SmMnSi in P4/nmm by r²SCAN+rVV10 → transport spin polarisation P_t -3 %, rms Fermi velocity 2.29 10⁵ m/s, smallest principal plasma frequency 1.65 eV, ρ × λ 26.7 10⁻¹⁶ Ω m², best-axis ρλ product 22.8 10⁻¹⁶ Ω m², product of bulk resistivity and mean free path along the least favourable axis 40.6 10⁻¹⁶ Ω m²